{"formula": "RbAgS", "sg": "P-6m2, no. 187", "xc": "DFT (PBEsol)", "remark": "doubtful: the gap is so narrow that the bands may be inverted", "directional harmonic mean hole mass ⟨1/m_h*⟩⁻¹ [m_e]": 0.348}